When nickel substituting for zinc (14-fold site) in LaPd4Zn8 [C2/m] (1 out of 16) is calculated with DFT (r2SCAN) (remark: doubtful: the cells may differ in a second way, such as a distortion that only some of them made, so their differences needn't come from the stated change), the mean distance from the doped site to its 14 nearest neighbours is 2.955 Å.
When In substituting for Sn in Mg6Ag5Sn [Immm] (1 in 4) is calculated with DFT (r2SCAN), the mean distance from the doped site to its 14 nearest neighbours is 3.118 Å and the change in volume per atom is -0.260 %.
We ran DFT-PBEsol on lead substituting for indium in Au4Zn3In [Pmma] (1 out of 4) and found that its mean distance from the doped site to its 14 nearest neighbours is 3.098 Å and its change in volume per atom is 2.337 %.
We ran DFT (r2SCAN) on manganese substituting for ruthenium in RuCo2NiAl4 [C2] (1 out of 4) (remark: doubtful: the cells may be in different spin or electronic states, so their differences needn't come from the stated change) and found that its mean distance from the doped site to its 14 nearest neighbours is 2.684 Å and its change in volume per atom is -0.028 %.
We ran DFT (r2SCAN) on copper substituting for magnesium (14-fold site) in Mg2Au4AgZn [P4/mmm] (1 out of 8) and found that its mean distance from the doped site to its 14 nearest neighbours is 3.002 Å and its change in volume per atom is -0.985 %.
We ran DFT-PBEsol on zinc substituting for lithium (14-fold site) in Li3MgAl4 [P-4m2] (1 out of 12) (remark: doubtful: the cells may differ in a second way, such as a distortion that only some of them made, so their differences needn't come from the stated change) and found that its mean distance from the doped site to its 14 nearest neighbours is 2.959 Å.
When Fe substituting for Cr (site 3 of 7) in Mo3Cr13 [Amm2] (1 in 26) is calculated with DFT (r2SCAN) (remark: doubtful: the cells may differ in a second way, such as a distortion that only some of them made, so their differences needn't come from the stated change), the mean distance from the doped site to its 14 nearest neighbours is 2.761 Å.
When silver substituting for zinc (next to 1 Al, 8 Au and 5 Zn) in Au5Zn4Al [P4/mmm] (1 out of 16) is calculated with DFT (r2SCAN), the mean distance from the doped site to its 14 nearest neighbours is 2.971 Å and the change in volume per atom is 0.631 %.
We ran DFT (r2SCAN) on zinc substituting for indium in InGaSn2 [P4/mmm] (1 out of 8) (remark: doubtful: the cells may differ in a second way, such as a distortion that only some of them made, so their differences needn't come from the stated change) and found that its mean distance from the doped site to its 14 nearest neighbours is 3.423 Å and its change in volume per atom is -1.064 %.
When barium substituting for cesium (14-fold site) in Cs5CuAs2 [R-3m] (1 out of 20) is calculated with hybrid DFT (HSE06) (remark: doubtful: a label or description may not fit the structure that was computed), the mean distance from the doped site to its 14 nearest neighbours is 4.140 Å.